Computed values

Within r²SCAN+rVV10, a neutral interstitial H atom in Cu5Pt5Y2 in Pmmm, no. 47 (24-atom cell, from the pure elements) (remark: doubtful: it includes the strain energy of another functional's geometry) is found to have an E_form of 0.22 eV.
Within DFT-LDA, a neutral Cl vacancy in MgInCl3 in Pm-3m (40-atom cell, from the pure elements) (remark: doubtful: it includes the strain energy of another functional's geometry) is found to have an E_form of 4.34 eV.
Within GGA-PBEsol, RhIrGe4 in I41/amd, no. 141 is found to have an atomic volume of 17.0 Å^3/atom.
Within r2SCAN meta-GGA, V4NiCu3O14 in P1, no. 1 is found to have a Hill shear modulus of 31.61 GPa, an E_Hill of 84.68 GPa, a largest local magnetic moment (spin contribution) of 1.644 μ_B, a Hill-averaged Poisson ratio of 0.340, an aggregate compressional wave velocity VP of 5.798 km s⁻¹ and a speed of sound (shear waves, polycrystal) of 2.858 km s⁻¹.